Computed values

At the DD-r²SCANH+SOC level, Cd₄HgS₄Te in Imm2, no. 44 (biaxial ε∥ = +2%, (001) plane) shows a calculated smallest direct gap of 1.296 eV.
According to DFT-PBEsol, Zr2MgIn in I4/mmm has an elastic Debye temperature of 293.2 K.
According to DFT (LDA), Ba₂P in I4/mmm, no. 139 has a density of states within about 0.2 eV of the Fermi level of 0.524 states/eV per atom.
According to BEEF-vdW, MgCN₂ in R-3m, no. 166 (shear strain of +1.5% between the [11-20] and [1-100] directions) has an energy relative to the unstrained cell of 0.416 meV/atom and a shear stress of 0.758 GPa.
At the DFT-PBEsol level, B₂PAs in P-4m2, no. 115 (under 12 GPa pressure) shows a lowest optical phonon at the zone centre (negative if imaginary) of 241.5 cm⁻¹, a mean lattice thermal conductivity at 300 K of 544.7 W/(m K), a lattice thermal conductivity across the c axis at 300 K of 592.9 W/(m K), a lattice thermal conductivity along the c axis at 300 K of 448.3 W/(m K) and a mean lattice thermal conductivity at 300 K with a single isotope of each element of 603.0 W/(m K).
At the DFT-r2SCAN level, Mg₂CdZnO₄ in I-42m, no. 121 (biaxial ε∥ = +1.6%, (001) plane) shows a lattice constant a of 4.784 Å, a lattice constant c of 8.991 Å, a density of 4.688 g/cm³, a mean distance to the nearest neighbour of 2.007 Å, a shortest distance from Cd to its first shell of neighbours of 2.191 Å and a longest distance from Cd to its first shell of neighbours of 2.191 Å.
According to DFT-r2SCAN, Hf₂RuN₃ in I4/mmm, no. 139 has a volume of 11 Å³/atom.
At the PBEsol+D3(BJ) level, LiAgAl₂Se₃Te in P1, no. 1 shows a mean electron mass of 0.18 m_e.
According to DFT-HSE06, NbTaSi in I4/mmm, no. 139 has a volume of 17 Å³/atom.
At the DFT-PBEsol level, Rb2PdAsP in P21/m (remark: doubtful) shows a mean electronic relative permittivity of 7.622 and a long-wavelength refractive index (mean over directions) of 2.761.
According to r²SCAN+rVV10, r-BN in R3m (-0.75% biaxial strain in the (0001) plane) has a lattice constant a of 2.483 Å, a lattice constant c of 9.675 Å, a density of 2.393 g/cm³, a mean distance to the nearest neighbour of 1.434 Å, a shortest distance from B to its first shell of neighbours of 1.434 Å and a longest distance from B to its first shell of neighbours of 1.434 Å. Measurements on unstrained BN (r-BN, R3m) find a = 2.504, c = 10.01 Å. Measurements on unstrained BN (rhombohedral, R3m) find a density of 2.25 g/cm³.
According to MACE-MPA-0 (machine-learned potential), Ca₃InO in Pm-3m, no. 221 has a bulk modulus of 50 GPa.
According to rVV10, ordered Ta₁.₂₅Nb₀.₇₅Se in I4mm, no. 107 has a bulk modulus of 77 GPa.
At the DFT-HSE06 level, CdMg₅S₄Te₂ in P3m1, no. 156 shows a calculated band gap of 2.0 eV.
At the DFT-PBEsol level, CaZrPd₂ in P4/mmm, no. 123 (remark: without LO-TO splitting) shows a top optical phonon of 209 cm-1.
At the TM level, SrTe in R3m, no. 160 shows a volume of 37 Å³/atom.
At the DFT (LDA) level, Ti₃AuN in Pm-3m, no. 221 shows an energy of formation of -1.2 eV/atom.
At the PBEsol on HSE06 bands+SOC level, BaSn2N2 in R-3m shows an electron mobility at 300 K (mean over directions) of 136.1 cm²/(V s), an electron mobility at 300 K (in the basal plane) of 148.4 cm²/(V s), an electron mobility at 300 K (along c) of 111.5 cm²/(V s), a hole mobility at 300 K (mean over directions) of 206.1 cm²/(V s), a hole mobility at 300 K (in the basal plane) of 206.0 cm²/(V s) and a hole mobility at 300 K (along c) of 206.3 cm²/(V s).
At the PET-OMat-S+D3(BJ) (machine-learned potential) level, ordered HgS₀.₈Te₀.₂ in I-4, no. 82 shows a volume of 28 Å³/atom.
According to DFT-PBEsol, Cu2AlGaCl8 in C2 has a shear modulus (Hill average) of 6.38 GPa, a Young's modulus (Hill average) of 14.97 GPa, a highest zone-centre vibration of the computed cell of 478.9 cm⁻¹, an energy of mixing from CuGaCl4 and CuAlCl4 in the I-4 structure of -0.039 meV/atom, a Poisson's ratio (Hill average) of 0.173 and a longitudinal speed of sound in a polycrystal of 2.394 km/s.
According to DFT-r2SCAN, Sr4Ga6O12Te in I-43m (on the lattice of Sr4Al6O12Te) (remark: without LO-TO splitting) has a top optical phonon of 877 cm-1.
According to TM, V₃P in Pm-3n, no. 223 has an energy of formation of -0.7 eV/atom.
According to rVV10, MoS₂ in P-6m2, no. 187 has a lowest optical phonon at the zone centre (negative if imaginary) of 264.7 cm⁻¹.
According to r²SCAN+SOC, L10 MnPd in P4/mmm has a net moment of 0.0 μB/atom.